First-principles data

Pd2CuZn (space group Cmmm) / vdW-DF3-opt1 / volume: 13.4 Å³/atom
tetragonal SnCdAg2Te4 (space group I-42m) / SCAN+rVV10 / volume: 32.9 Å³/atom
orthorhombic Al2AgCuCo4 (space group Cmmm), biaxial ε_∥ = +4.5%, (001) plane / EAM (force field) / volume: 14.2 Å³/atom
Pb2Sn3HgSe6 (space group Cm) / r2SCAN / volume: 28.7 Å³/atom
monoclinic AlLaTe2 (space group Pm), -1.2% strain applied along the [001] axis / PBEsol / volume: 28.0 Å³/atom
rhombohedral Mg3CdSeTe3 (space group R3m), pressure: 2 GPa / PET-OMAD-S (machine-learned potential) / volume: 30.4 Å³/atom
tetragonal NbCo2Si2 (space group I4/mmm) / PET-OMat-S (machine-learned potential) / volume: 12.9 Å³/atom
cubic GaTa3 (space group Pm-3n) / HISS / volume: 17.1 Å³/atom
Cu2MgSiSe2Te2 (space group Fmm2) / HISS / volume: 24.8 Å³/atom
Li3WO3F3 (space group R3) / HSE06 / volume: 10.4 Å³/atom
Li2SbTe (space group Amm2) / HSE06 / volume: 24.4 Å³/atom
Cd6ZnS7 (space group R3m) / r2SCAN / volume: 24.5 Å³/atom